At the r2SCAN+rVV10 level, the band of the bend of SiH bonded to three Si (4 modes per cell) at the reacting site after the step SiHCl3(g) → SiHCl2* + Cl* (at two bonded surface atoms (bare Ge and bare Ge)) on Si(110) covered with hydrogen except at the reacting site (simulation cell of 1.3 nm²) (remark: the product may have lower forms) shows a harmonic wavenumber of the band's lowest mode of 607 cm-1 and a harmonic wavenumber of the band's highest mode of 645 cm-1.
At the r2SCAN+rVV10 level, the band of the antisymmetric deformation of CH3 bonded to N (12 modes per cell) at the reacting site after the step O-H* + Mo(NMe2)4 → O-Mo(NMe2)3* + HNMe2 on (101) surface of α-cristobalite SiO2 with 4.9 Q³ silanols/nm² (simulation cell of 1.6 nm²) (remark: such values missed their lab check in r2SCAN+rVV10; the product may have lower forms) shows a harmonic wavenumber of the band's lowest mode of 1450 cm-1, a harmonic wavenumber of the band's highest mode of 1504 cm-1, a harmonic wavenumber (as seen by a field normal to the surface) of 1486 cm-1 and a harmonic wavenumber (as seen by a field parallel to the surface) of 1471 cm-1.
According to r2SCAN+rVV10, the band of the scissor of NH2 bonded to Si (4 modes per cell) at the reacting site before the step N-H* + SiMe3(NMe2) → N-SiMe3* + HNMe2 on a-Si3N4 with 4.3 NH2 sites/nm² and 4.3 NH sites/nm² (simulation cell of 1.2 nm²) (remark: such values missed their lab check in r2SCAN+rVV10; one small patch, and a learned potential made the glass) has a harmonic wavenumber of the band's lowest mode of 1529 cm-1, a harmonic wavenumber of the band's highest mode of 1594 cm-1, a harmonic wavenumber (as seen by a field normal to the surface) of 1566 cm-1 and a harmonic wavenumber (as seen by a field parallel to the surface) of 1539 cm-1.
According to r2SCAN+rVV10, the band of the bend of OH bonded to two Al (the 5th highest in wavenumber of 7 such; 2 modes per cell) at the reacting site before the step O-H* + (O)2MoF4* → (O)3MoF3* + HF (earlier: MoF6 binds at O-H and loses F as HF, then the grafted group loses F as HF to another O-H) on α-Al2O3(0001) (hydroxylated, bridging OH: 15.3 nm⁻²) (simulation cell of 1.4 nm²) (remark: such values missed their lab check in r2SCAN+rVV10; less sure, as it couples to atoms that were held) has a harmonic wavenumber of the band's lowest mode of 787 cm-1, a harmonic wavenumber of the band's highest mode of 799 cm-1, a harmonic wavenumber (as seen by a field normal to the surface) of 791 cm-1 and a harmonic wavenumber (as seen by a field parallel to the surface) of 798 cm-1.
According to r2SCAN+rVV10, the band of the antisymmetric C-H stretch of CH3 bonded to Al (2 modes per cell) at the reacting site after the step O-H* + O-AlMe2* → (O)2AlMe* + CH4 (earlier: AlMe3 monomer binds at O-H and loses Me as CH4) on a-InGaZnO4 with 6.9 surface OH sites per nm² (simulation cell of 1.2 nm²) (remark: such values missed their lab check in r2SCAN+rVV10; one small patch, and a learned potential made the glass; noisy force constants; the product may have lower forms) has a harmonic wavenumber of the band's lowest mode of 3084 cm-1 and a harmonic wavenumber of the band's highest mode of 3097 cm-1.